DFT results

Crystal  Space group  System  Functional  Remark  Result
LiScPdGe  P-43m  -1% biaxial strain in the (111) plane  GGA-PBEsol  -  density of states within about 0.4 eV of the Fermi level 0.458 states/eV per atom; energy relative to the unstrained cell 1.699 meV/atom; mean in-plane stress, positive in tension -1.678 GPa
indium monoantimonide  Cmcm, orthorhombic  -  r2SCAN+D4  -  density of states within about 0.4 eV of the Fermi level 0.377 states/eV per atom
AgInIrMg  P-42m, tetragonal  -  GGA-PBEsol  -  density of states within about 0.4 eV of the Fermi level 0.349 states/eV per atom
Mo4Mn5CrCo2  C2/m  -  DFT-LDA  -  density of states within about 0.4 eV of the Fermi level 1.180 states/eV per atom
PdPtB  Cm  -  TM  -  density of states within about 0.4 eV of the Fermi level 0.271 states/eV per atom
Cu16Rh4Ta3Ti  P-43m, cubic  external pressure of 6 GPa  BEEF-vdW  -  density of states within about 0.4 eV of the Fermi level 0.457 states/eV per atom
Hf3NiRu2  I4/mmm, tetragonal  I4/mmm-ordered, unlike-pair fraction 67%  r²SCAN  -  density of states within about 0.4 eV of the Fermi level 0.603 states/eV per atom; energy relative to the P4/mmm order 15.40 meV/atom
Fe7O12Si2  C2/c, monoclinic  -  LAK  -  density of states within about 0.4 eV of the Fermi level 0.283 states/eV per atom; spin polarisation near the Fermi level -100 %; largest spin moment on one atom 4.038 μB
MoNb11  Immm, orthorhombic  -  DFT-LDA  -  density of states within about 0.4 eV of the Fermi level 1.334 states/eV per atom
Ir8Ni3  C2/m, monoclinic  external pressure of 2.5 GPa  WC  -  density of states within about 0.4 eV of the Fermi level 1.186 states/eV per atom
Ni10Se4SiSn  Cmmm, orthorhombic  -1.6% [001] uniaxial strain  rev-vdW-DF2  -  density of states within about 0.4 eV of the Fermi level 0.605 states/eV per atom; energy relative to the unstrained cell 1.569 meV/atom; uniaxial stress, positive in tension -2.264 GPa
C4MoSiW2  P3m1, trigonal  P3m1-ordered, unlike-pair fraction 20%  r²SCAN  -  density of states within about 0.4 eV of the Fermi level 0.487 states/eV per atom
Np3Se4  I-43d, cubic  -  DFT-LDA  -  density of states within about 0.4 eV of the Fermi level 2.706 states/eV per atom; spin polarisation near the Fermi level 92.13 %; largest spin moment on one atom 3.755 μB
As4BeGe2Hg  Fmm2, orthorhombic  -  r²SCAN  -  density of states within about 0.4 eV of the Fermi level 0.082 states/eV per atom
Ag3Au3In5Pd  P3m1, trigonal  at the lattice parameters of PdNi3Au3In5  GGA-PBEsol  -  density of states within about 0.4 eV of the Fermi level 0.357 states/eV per atom
In3Sc5  C2/m, monoclinic  -  r²SCAN  -  density of states within about 0.4 eV of the Fermi level 0.922 states/eV per atom
AlO3V  C2/m, monoclinic  UUD spin structure  DFT-LDA  -  density of states within about 0.4 eV of the Fermi level 0.556 states/eV per atom; spin polarisation near the Fermi level 20.93 %; largest spin moment on one atom 1.198 μB; energy relative to the parallel start 53.67 meV per V atom
Hf2Pd9Pt3Sc2  I4/mmm, tetragonal  -  GGA-PBEsol  -  density of states within about 0.4 eV of the Fermi level 0.488 states/eV per atom
Pd6AlSb  Amm2  -  optB88-vdW  -  density of states within about 0.4 eV of the Fermi level 0.460 states/eV per atom
GdScCu4  Pnnm  -  r²SCAN  -  density of states within about 0.4 eV of the Fermi level 0.618 states/eV per atom; spin polarisation near the Fermi level 3.01 %; largest spin moment on one atom 6.891 μB
Fe2IrMn3Si6  C2/m, monoclinic  -  GGA-PBEsol  -  density of states within about 0.4 eV of the Fermi level 0.617 states/eV per atom; shear modulus (Hill average) 104.7 GPa; Young's modulus (Hill average) 275.9 GPa; transverse speed of sound in a polycrystal 3.595 km/s; elastic Debye temperature 540.7 K
NbW3Se6Te2  P-6m2  -0.8% uniaxial strain along [1-100]  rev-vdW-DF2  -  density of states within about 0.4 eV of the Fermi level 0.260 states/eV per atom; energy relative to the unstrained cell 0.449 meV/atom; uniaxial stress, positive in tension -0.882 GPa
Co4MnTe6  R-3, rhombohedral  biaxially strained by -3% in the (0001) plane  DFT-LDA  not the ground state  density of states within about 0.4 eV of the Fermi level 0.802 states/eV per atom; spin polarisation near the Fermi level -7.44 %; largest spin moment on one atom 3.190 μB
CrCo3Sb4  P-3m1  spins parallel  HSE  -  density of states within about 0.4 eV of the Fermi level 0.333 states/eV per atom; spin polarisation near the Fermi level -4.47 %; largest spin moment on one atom 3.333 μB